hafnium(III) nitride (P6$_3$/mmc, No. 194) by PBE => density of states within about 0.2 eV of the Fermi energy 0.262 states/eV per atom
NbMoN2 (P-3m1) by revTPSS => mean atomic volume 10 Å3/atom
hafnium niobium titanium oxide HfNbTi$_2$O$_8$ (Cmm2, No. 35), at 5 GPa by r2SCAN => theoretical VBM–CBM gap 0.0 eV
ordered Ti$_{0.5}$Zr$_{0.5}$N (P$\bar{6}$m2, No. 187) by PBEsol (remark: without LO-TO splitting) => highest-frequency Γ mode without LO–TO splitting 680 1/cm
LiCr3O8 (Pnnm), spins ferromagnetic by r2SCAN => maximum site-projected spin moment 2.302 μB
Chevrel-type LuMo$_6$S$_8$, +1.2% biaxial strain in the (0001) plane by LDA => elastic strain energy 2.274 meV/atom, average in-plane stress (tensile positive) 1.874 GPa
Ni2CuAg (F-43m), on the lattice of Ni2CuSn by r2SCAN+rVV10 => total magnetic moment per atom 0.2 μB per atom
AlSbSeTe2 (R3m) by LDA (remark: doubtful) => density of states within about 0.2 eV of the Fermi energy 0.041 states/eV per atom
zinc-blende Si$_{0.5}$Ge$_{0.5}$, at 6 GPa by r2SCAN => mean atomic volume 20 Å3/atom
NbWTe₄ (P6̄m2) by PBE => density of states within about 0.2 eV of the Fermi energy 0.539 states/eV per atom
lanthanum bismuth lutetium oxide LaBiLu$_2$O$_6$ (Pm, No. 6) by PW91 => reciprocal of the direction-averaged inverse hole effective mass 1.769 m0
WMo (Cmme), +0.75% biaxial strain in the (001) plane by EAM (force field) => elastic strain energy 2.750 meV/atom, average in-plane stress (tensile positive) 3.670 GPa
manganous oxide (R$\bar{3}$m, No. 166), +2% uniaxial strain along [11-20] by SCAN => electron band mass 0.33 m0
gamma-trisilicon tetranitride (Fd$\bar{3}$m, No. 227), -0.8% biaxial strain in the (001) plane by HSE06@PBE => theoretical minimum direct energy gap 4.724 eV [experiment: unstrained Si3N4 (c (cubic), Fd-3m): band gap 4.8 eV]
zinc-blende gallium monoarsenide (F$\bar{4}$3m, No. 216), -3% biaxial strain in the (001) plane by PBEsol => electron band mass 0.03 m0 [experiment: unstrained GaAs (zinc blende, F-43m): electron mass 0.067 m_e (0 K)]
Na3AsP2H18 (P-3m1) by r2SCAN+D3(BJ) => theoretical VBM–CBM gap 0.4 eV